{"compound": "1T-PtSe2", "space_group": "P-3m1", "system": "sheet, 3 layers", "method": "optB88-vdW", "electron affinity (EA) [eV]": 4.90}
{"compound": "rutile GeO2", "space_group": "P42/mnm", "system": "(101) surface, 9.7 Å film", "method": "HSE06@PBE", "ionization potential [eV]": 8.74}